Computed values

MACE-MPA-0 (machine-learned potential) gives Co₂Pt₃Rh in P4/mmm, #123 (+0.5% strain applied along the [100] axis) a total energy per atom referenced to zero strain of 0.318 meV per atom and an axial stress under uniaxial loading (tensile positive) of 1.454 GPa. GGA-PBEsol gives calcite-type GaBO3 in R-3c (-1% uniaxial strain along [1-100]) an average strain perpendicular to the loading direction of 0.320 %. GGA-PBE predicts that CsAuAgCl3 in Ama2 (+2.4% biaxial strain in the (001) plane) has a me* of 0.99 m0. Tersoff (force field) predicts that ordered Ge₀.₃Si₀.₇ in R3m, #160 (ε_biax = +1.6% in the (010) plane) has a total energy per atom referenced to zero strain of 6.211 meV per atom and a mean in-plane stress σ∥ (positive = tensile) of 2.922 GPa. LAK gives TiRuAs in P-62m (at 2 GPa) a density of states within about 0.2 eV of the Fermi energy of 0.692 states/eV per atom. GGA-PBE gives Ta2WCN2 in Pm a formation energy per atom of -0.65 eV atom⁻¹. r2SCAN meta-GGA predicts that an isolated sheet of SSeTi (fixed ZrSSe cell) has a VBM depth below vacuum of 6.10 eV. GFN1-xTB (tight binding) predicts that LiMo₃S₆ in P3̄m1, #164 has a lowest q = 0 optical phonon frequency ν_opt (minus sign if imaginary) of 28.77 cm-1.